Computed values

DFT (r2SCAN) run on ordered Y2Si2.5Ge0.5 (C2/m, monoclinic), +1% axial strain in the [001] direction finished: lattice constant a = 7.245 Å, lattice constant b = 8.433 Å, lattice constant c = 7.299 Å, density = 4.628 g/cm³, mean distance to the nearest neighbour = 2.689 Å, shortest distance from Si to its first shell of neighbours = 2.406 Å
DFT-PBEsol run on Cr2V5Zr (I4/mmm, tetragonal) finished: calculated band gap = 0.00 eV
HSEsol run on Sc2Se3 (Fddd), -1% biaxial strain in the (001) plane finished: calculated smallest direct gap = 1.316 eV; vs measured: unstrained Sc2Se3 (Fddd): band gap = 2.13 eV
DFT (r2SCAN) run on Ag2CaSi2 (I4/mmm, tetragonal), biaxial ε∥ = +2.4%, (100) plane finished: volume = 19.6 Å³ per atom
rMS-RPBEl run on CuCaAs (P63/mmc, hexagonal) finished: calculated band gap = 0.00 eV
DFT-PBEsol run on Sc4CGa2 (I4/mmm, tetragonal) finished: density of states within about 0.2 eV of the Fermi level = 0.403 states/eV per atom, elastic constant C11 = 190.2 GPa, elastic constant C12 = 13.89 GPa, elastic constant C13 = 53.79 GPa, elastic constant C33 = 128.1 GPa, elastic constant C44 = -7.76 GPa
MACE-MPA-0 (machine-learned potential) run on InGa2AlSb4 (I-4) finished: formation energy = -0.15 eV per atom
DFT-PBEsol run on WC-type ZrTe, +3% axial strain in the [1-100] direction (remark: doubtful: the average over energy may be far from the value at the Fermi level itself, and can even change the other way) finished: density of states within about 0.2 eV of the Fermi level = 0.164 states/eV per atom
MACE-MPA-0 (machine-learned potential) run on PbPtO3 (Cmcm) finished: volume = 13.9 Å³ per atom
DFT (LDA) run on AgSrO2 (P4/mmm, tetragonal) finished: calculated band gap = 0.00 eV
DFT (r2SCAN) run on Mn3PdPt2 (P3m1, trigonal), opposite spins on successive (11-20) layers (remark: doubtful: it includes the strain energy of another functional's geometry) finished: energy relative to the ferromagnetic start = -251.8 meV per Mn atom
DFT-PBEsol run on Sc2BaTe4O12 (P-1, triclinic) finished: median energy of the optical transitions = 6.771 eV
PET-OMat-S (machine-learned potential) run on Cu3Pb (I4/mmm) (remark: without LO-TO splitting) finished: highest zone-center phonon = 161 cm⁻¹
PET-OMAD-S (machine-learned potential) run on Zn4Pd2Y3 (C2/m, monoclinic) finished: formation energy = -0.60 eV per atom
DFT (r2SCAN) run on TaScN2O (Fmmm, orthorhombic) finished: electron effective mass = 0.94 electron masses
hybrid DFT (HSE06) run on Ag2CuFr3As2 (C2/m, monoclinic) finished: mean distance from the As site to its 3 nearest neighbours = 2.481 Å